DFT results

DFT (PBEsol) run on Pd₆Ge₂S (No. 189) finished: volume per atom = 14 Å^3/atom
r²SCAN+SOC run on KTlS (potassium thallium sulfide) (No. 11), (100) surface plane, 11.1 Å film finished: ionization potential (IP) = 3.5 eV